First-principles data

* otherwise H-covered Ge(110), reaction Ge2H6(g) → GeH3* + GeH3* (dissociative adsorption) at two bonded surface atoms (bare Ge and bare Ge), 1.36 nm² cell: transition-state theory on HSE06-D3(BJ)//r2SCAN+rVV10 (remark: r2SCAN+rVV10 missed its lab check on barriers) log10 of the rate of crossing the barrier in s⁻¹ (from the gas at 1 Torr, per free site, 300 °C) -0.2, log10 of the rate of crossing the barrier in s⁻¹ (from the gas at 1 Torr, per free site, 400 °C) 0.0, log10 of the rate of crossing the barrier in s⁻¹ (from the gas at 1 Torr, per free site, 500 °C) 0.3, log10 of the rate constant of crossing the barrier in s⁻¹ (from the adsorbed state, 300 °C) 5.7, log10 of the rate constant of crossing the barrier in s⁻¹ (from the adsorbed state, 400 °C) 6.7, log10 of the rate constant of crossing the barrier in s⁻¹ (from the adsorbed state, 500 °C) 7.4